First-principles data

Crystal	Symmetry	System	Theory	Remark	Result	experimental value
RhPdNi2Ga2	P4mm	-	PBEsol	-	density of states within about 0.2 eV of the Fermi level 0.748 states/eV per atom	-
trimanganese silicide	P6_3/mmc	-	LDA	not the ground state	density of states within about 0.2 eV of the Fermi level 1.504 states/eV per atom; spin polarisation near the Fermi level 8.26 %; largest spin moment on one atom 0.329 μB	Mn3Si (DO3, Fm-3m): ordered moment 1.72 μB (for Mn, B site)
ZrTiPd2Cu2Al2	P-4m2	under uniaxial strain of +2.25% in the [001] direction	TPSS	-	density of states within about 0.2 eV of the Fermi level 0.459 states/eV per atom	-
iridium disulfide	R-3m	-	HSE06+D3(BJ)	doubtful: the average over energy may be far from the value at the Fermi level itself, and can even change the other way	density of states within about 0.2 eV of the Fermi level 0.685 states/eV per atom	-
PtPd3P	C2/m	-	mBEEF	-	density of states within about 0.2 eV of the Fermi level 0.402 states/eV per atom	-
HfPd	P4/nmm	-1.5% (110) biaxial strain	r2SCAN	-	density of states within about 0.2 eV of the Fermi level 0.731 states/eV per atom; mean Fermi velocity 2.921 10⁵ m/s; energy relative to the unstrained cell 7.605 meV/atom; mean in-plane stress, positive in tension -4.564 GPa	-
Pd8Tl	I4/mmm	-	HSE06	-	density of states within about 0.2 eV of the Fermi level 0.758 states/eV per atom	-
Ti6Ge2Ta	P-62m	-	AM05	-	density of states within about 0.2 eV of the Fermi level 0.884 states/eV per atom	-
Ba2IrO6	Fm-3m	+3% (110) biaxial strain	vdW-DF2	-	density of states within about 0.2 eV of the Fermi level 0.656 states/eV per atom	-
W2GaC	R-3m	-	HSE06	-	density of states within about 0.2 eV of the Fermi level 0.628 states/eV per atom; mean Fermi velocity 4.477 10⁵ m/s	-
NbSn2S6	C2/m	-	LDA	-	density of states within about 0.2 eV of the Fermi level 0.226 states/eV per atom	-
WPd2NiGe2	P-4m2	3 GPa	WC	-	density of states within about 0.2 eV of the Fermi level 1.007 states/eV per atom	-
Ga2B2N3Sb	R3m	-	PBEsol	-	density of states within about 0.2 eV of the Fermi level 0.131 states/eV per atom	-
Co3Ga2Ge2	R-3m	-	PBEsol	-	density of states within about 0.2 eV of the Fermi level 0.300 states/eV per atom	-
Ru2NiAl	Fm-3m	-0.5% biaxial strain in the (001) plane	LDA	-	density of states within about 0.2 eV of the Fermi level 1.140 states/eV per atom; mean Fermi velocity 2.756 10⁵ m/s	-
Y6FeBi2	P-62m	-	AM05	-	density of states within about 0.2 eV of the Fermi level 1.019 states/eV per atom; spin polarisation near the Fermi level 17.96 %; largest spin moment on one atom 1.407 μB	-